{"formula": "amorphous Ga-Zn oxide (Ga:Zn = 1:1)", "case": "O atom (bonded to 2 Ga and 1 Zn; 2.93 Å from the defect) at an O vacancy holding one H (charge +1; as H on metal; the missing O was bonded to 1 Ga and 3 Zn; nearest metals Zn at 2.0 Å, Zn at 2.0 Å, Ga at 2.1 Å, Zn at 2.1 Å and Ga at 3.2 Å)", "xc": "r2SCAN meta-GGA", "remark": "not checked against measurements; a learned potential made the glass; without the cell's charged background, about 0.2 eV higher per unit of positive charge; with the core hole its sign may differ", "initial-state O 1s binding-energy shift (relative to its element's mean in the defect-free film) [eV]": 0.20, "initial-state O 1s binding-energy shift (relative to the same atom without the defect) [eV]": -0.04}
{"formula": "amorphous InGaZnO4 (a-InGaZnO4)", "case": "O atom (bonded to 2 In and 2 Zn; 3.26 Å from the defect) at an O vacancy with one H 3.5 Å away (charge -1; as H on metal; the missing O was bonded to 3 In and 1 Zn; the metals nearest to the vacant site are Zn at 1.5 Å, Zn at 1.7 Å, Zn at 1.8 Å, Zn at 2.4 Å and Zn at 3.2 Å)", "xc": "r2SCAN meta-GGA", "remark": "not checked against measurements; a learned potential made the glass; metals trap two of the electrons, and in HSE06 such forms are almost never as stable as charge +1; includes a lasting rearrangement of the glass; without the cell's charged background, about 0.2 eV higher per unit of positive charge; with the core hole its sign may differ", "initial-state O 1s binding-energy shift (relative to its element's mean in the defect-free film) [eV]": -0.32, "initial-state O 1s binding-energy shift (relative to the same atom without the defect) [eV]": -0.23}
{"formula": "amorphous GaZnO_x (Ga/Zn = 5/1)", "case": "O atom (bonded to 4 Ga; 2.60 Å from the defect) at an O vacancy holding two H (charge 0; as two H on metals; the missing O was bonded to 3 Ga; nearest metals Ga at 1.7 Å, Ga at 1.9 Å, Ga at 2.1 Å, Zn at 2.9 Å and Ga at 3.0 Å)", "xc": "r2SCAN meta-GGA", "remark": "not checked against measurements; a learned potential made the glass; with the core hole its sign may differ", "initial-state O 1s binding-energy shift (relative to its element's mean in the defect-free film) [eV]": 0.38, "initial-state O 1s binding-energy shift (relative to the same atom without the defect) [eV]": 0.06}
{"formula": "amorphous InGaO_x (In/Ga = 1/2)", "case": "O atom (bonded to 3 In and 1 Ga; 2.67 Å from the defect) at interstitial H (charge -1; as H on metal; nearest metals Ga at 1.7 Å, In at 1.9 Å, Ga at 3.1 Å, Ga at 3.2 Å and In at 3.2 Å)", "xc": "r2SCAN meta-GGA", "remark": "not checked against measurements; a learned potential made the glass; usually not the lowest form at this charge; includes a lasting rearrangement of the glass; without the cell's charged background, about 0.2 eV higher per unit of positive charge; with the core hole its sign may differ", "initial-state O 1s binding-energy shift (relative to its element's mean in the defect-free film) [eV]": 0.33, "initial-state O 1s binding-energy shift (relative to the same atom without the defect) [eV]": 0.28}
{"formula": "amorphous InZnO_x (In/Zn = 2/1)", "case": "O atom (bonded to 3 In; 3.00 Å from the defect) (the lower in shift of 2 such) at an O vacancy (charge +2; the missing O was bonded to 3 In and 1 Zn; nearest metals Zn at 2.0 Å, In at 2.4 Å, In at 2.5 Å, In at 2.6 Å and In at 3.3 Å)", "xc": "r2SCAN meta-GGA", "remark": "not checked against measurements; a learned potential made the glass; without the cell's charged background, about 0.2 eV higher per unit of positive charge; with the core hole its sign may differ", "initial-state O 1s binding-energy shift (relative to its element's mean in the defect-free film) [eV]": -0.08, "initial-state O 1s binding-energy shift (relative to the same atom without the defect) [eV]": 0.32}
{"formula": "amorphous In-Ga-Zn oxide (In:Ga:Zn = 1:4:1)", "case": "O atom (bonded to 1 In, 1 Ga and 1 Zn; 2.74 Å from the defect) at interstitial H (charge -1; as H on metal; nearest metals Zn at 1.7 Å, Zn at 1.7 Å, Ga at 2.6 Å, Ga at 3.1 Å and In at 3.3 Å)", "xc": "r2SCAN meta-GGA", "remark": "not checked against measurements; a learned potential made the glass; usually not the lowest form at this charge; without the cell's charged background, about 0.2 eV higher per unit of positive charge; with the core hole its sign may differ", "initial-state O 1s binding-energy shift (relative to its element's mean in the defect-free film) [eV]": -0.67, "initial-state O 1s binding-energy shift (relative to the same atom without the defect) [eV]": -0.22}
{"formula": "non-crystalline In–Ga–Zn oxide with [In]:[Ga]:[Zn] = 3:1:2", "case": "O atom (bonded to 2 In and 2 Zn; 3.19 Å from the defect) at an O vacancy with one H 3.3 Å away (charge -1; as H on metal; the missing O was bonded to 3 In and 1 Zn; the metals nearest to the vacant site are In at 1.7 Å, In at 2.1 Å, In at 2.5 Å, In at 2.7 Å and Zn at 3.7 Å)", "xc": "r2SCAN meta-GGA", "remark": "not checked against measurements; a learned potential made the glass; it may ionize in a larger cell; metals trap two of the electrons, and in HSE06 such forms are almost never as stable as charge +1; without the cell's charged background, about 0.2 eV higher per unit of positive charge; with the core hole its sign may differ", "initial-state O 1s binding-energy shift (relative to its element's mean in the defect-free film) [eV]": -0.06, "initial-state O 1s binding-energy shift (relative to the same atom without the defect) [eV]": 0.12}
{"formula": "amorphous GaZnO_x (Ga/Zn = 1/5)", "case": "O atom (bonded to 4 Zn; 3.16 Å from the defect) at an O vacancy holding one H (charge -1; as H on metal; the missing O was bonded to 1 Ga and 3 Zn; nearest metals Ga at 1.6 Å, Zn at 1.8 Å, Zn at 2.1 Å, Zn at 2.7 Å and Ga at 3.2 Å)", "xc": "r2SCAN meta-GGA", "remark": "not checked against measurements; a learned potential made the glass; metals trap two of the electrons, and in HSE06 such forms are almost never as stable as charge +1; without the cell's charged background, about 0.2 eV higher per unit of positive charge; with the core hole its sign may differ", "initial-state O 1s binding-energy shift (relative to its element's mean in the defect-free film) [eV]": -0.14, "initial-state O 1s binding-energy shift (relative to the same atom without the defect) [eV]": 0.07}
{"formula": "amorphous GaZnO_x (Ga/Zn = 1/2)", "case": "O atom (bonded to 1 Ga and 2 Zn; 3.05 Å from the defect) at an O vacancy holding one H (charge -1; as H on metal; the missing O was bonded to 1 Ga and 2 Zn; nearest metals Zn at 1.4 Å, Ga at 1.6 Å, Zn at 2.3 Å, Zn at 3.2 Å and Zn at 3.3 Å)", "xc": "r2SCAN meta-GGA", "remark": "not checked against measurements; a learned potential made the glass; metals trap two of the electrons, and in HSE06 such forms are almost never as stable as charge +1; without the cell's charged background, about 0.2 eV higher per unit of positive charge; with the core hole its sign may differ", "initial-state O 1s binding-energy shift (relative to its element's mean in the defect-free film) [eV]": 0.03, "initial-state O 1s binding-energy shift (relative to the same atom without the defect) [eV]": -0.07}
{"formula": "non-crystalline In–Ga–Zn oxide with [In]:[Ga]:[Zn] = 2:3:1", "case": "O atom (bonded to 1 In and 2 Ga; 2.99 Å from the defect) at interstitial H (charge -1; as H on metal; nearest metals Ga at 1.7 Å, Zn at 1.7 Å, Ga at 2.5 Å, In at 3.5 Å and In at 3.6 Å)", "xc": "r2SCAN meta-GGA", "remark": "not checked against measurements; a learned potential made the glass; usually not the lowest form at this charge; includes a lasting rearrangement of the glass; without the cell's charged background, about 0.2 eV higher per unit of positive charge; with the core hole its sign may differ", "initial-state O 1s binding-energy shift (relative to its element's mean in the defect-free film) [eV]": -0.20, "initial-state O 1s binding-energy shift (relative to the same atom without the defect) [eV]": 0.05}
{"formula": "non-crystalline In–Ga–Zn oxide with [In]:[Ga]:[Zn] = 1:2:1", "case": "O atom (neighbours Ga at 1.83 Å (which has 4 O), Ga at 1.87 Å (4 O), Zn at 1.93 Å (4 O)), defect-free, melt-quenched sample 7", "xc": "r2SCAN meta-GGA", "remark": "not checked against measurements; a learned potential made the glass", "initial-state O 1s binding-energy shift (relative to its element's mean in the defect-free film) [eV]": 0.74}
{"formula": "amorphous GaZnO_x (Ga/Zn = 2/1)", "case": "O atom (bonded to 2 Ga and 2 Zn; to 2 Ga and 1 Zn without the defect; 3.05 Å from the defect) at interstitial H (charge -1; as a hydroxyl; nearest metals Ga at 2.5 Å, Ga at 2.5 Å, Ga at 2.6 Å, Ga at 3.0 Å and Ga at 3.1 Å)", "xc": "r2SCAN meta-GGA", "remark": "not checked against measurements; a learned potential made the glass; metals trap two of the electrons; includes a lasting rearrangement of the glass; without the cell's charged background, about 0.2 eV higher per unit of positive charge; with the core hole its sign may differ", "initial-state O 1s binding-energy shift (relative to its element's mean in the defect-free film) [eV]": -0.69, "initial-state O 1s binding-energy shift (relative to the same atom without the defect) [eV]": -0.49}